DFT results

With r²SCAN, we obtain for the AlSb(110) surface in F4̄3m (13.1 Å film) a valence band maximum below the vacuum level of 5.1 eV. Measurements on it find an ionisation energy of 5.22 eV (single crystal, (110) face, 2e+17 carriers per cm³, 300 K, p-type, photoemission threshold).
Calculations on the (100) surface of HfTiGe2Si2 in C2 (6.5 Å film) with GGA-PBE yield an electron work function of 4.1 eV.
With r²SCAN, we obtain for the (100) surface of Sc5AlN6 in C2/m (6.6 Å film) a specific surface energy of 1.2 J/m2.
Calculations on a neutral Co antisite on the vanadium site in half-Heusler VCoSb (24-atom cell, from the pure elements) with PET-OMat-S (machine-learned potential) yield an E_form of 0.7 eV.
Calculations on CuAgTl2Sn4P8 in C2 with LAK yield a harmonic mean of the directional hole effective masses of 0.109 mₑ.
Calculations on the BaSeO₃(010) surface in P2₁/m (5.6 Å film) with GGA-PBEsol yield a specific surface energy of 0.4 J/m2.
With MS2, we obtain for a 2D slab of SnPtS₄ in C2/m (2 layers) a calculated Eg of 1.4 eV.
Calculations on Ge-site Sb in SnGeS₄ in I4₁/a (1 in 10) with revPBE+D3(BJ) (remark: doubtful) yield a net spin magnetization integrated over the cell of 0.915 μB.